Calculated properties

| Compound | Symmetry | Theory | Theoretical minimum direct band gap [eV] |
|---|---|---|---|
| ScB3C3 | No. 189 | HSE06 | 1.42 |